Calculated properties

- ScTaN2 in P63/mmc: r²SCAN shear modulus 212 GPa, Young's modulus 512 GPa